According to r2SCAN meta-GGA, LaCuZn2Ge in Fmm2 has a N(E) within ~0.4 eV of E_F of 0.373 states/eV per atom and an ω_max(Γ) of the simulation cell of 225.8 cm^-1.
According to AM05, K2NaTaO8 in I-42m has a formation enthalpy of -1.6 eV/atom.
According to r2SCAN+D4, AlGaSSe2 in Cc has a hole conductivity effective mass (directional harmonic mean) of 0.505 m_e.
At the MACE-MPA-0 (machine-learned potential) level, Hf2V3Mn in R-3m shows a formation enthalpy of -0.1 eV/atom.
At the r2SCAN meta-GGA level, LuScGe2 in Amm2 shows a V/N of 20 Å³ per atom.
At the HSE06 hybrid DFT level, Ga4PAsSb2 in Pmm2 (uniaxial ε_[010] = +1.5%, ε_⊥ = 0) shows a lowest zone-center optical phonon frequency (negative if imaginary) of 60.93 cm^-1.
At the DFT-LDA level, BAl2P2As in P3m1 shows an electron band mass of 0.33 m_e.
At the r2SCAN meta-GGA level, LiCdAlTe3 in Cm shows a mean Li-site bond distance (CN = 4) of 2.746 Å.
According to rSCAN, InAl2GaSb4 in I-4 (remark: doubtful: it includes the strain energy of another functional's geometry) has a formation energy referenced to the I-42m phases of InAl3Sb4 and InGa3Sb4 of 2.448 meV atom⁻¹.
At the r2SCAN meta-GGA level, GeO in Fm-3m shows a ρ of 5.560 g/cm3, a mean NN distance of 2.365 Å, a length of lattice vector a of 4.731 Å and a mean O-site bond distance (CN = 6) of 2.365 Å.
According to HSE06 hybrid DFT, Ba2LaTaO6 in R-3 (under uniaxial strain of +1.6% in the [1-100] direction) (remark: without LO-TO splitting) has a highest phonon wavenumber at q = 0 (without LO–TO splitting) of 788 cm^-1.
At the PET-OMAD-S (machine-learned potential) level, Zn2Sn2SbP3 in C2 shows an arithmetic mean of the Voigt and Reuss shear moduli of 31.18 GPa, an isotropic Young's modulus in the Voigt–Reuss–Hill (VRH) scheme of 80.18 GPa, an ω_max(Γ) of the simulation cell of 329.5 cm^-1, a formation energy referenced to the I-42d phases of ZnSnP2 and ZnSnSb2 of 26.39 meV atom⁻¹, a Voigt-Reuss-Hill Poisson ratio ν_VRH of 0.286 and an aggregate compressional wave velocity V_P of 4.552 km/s.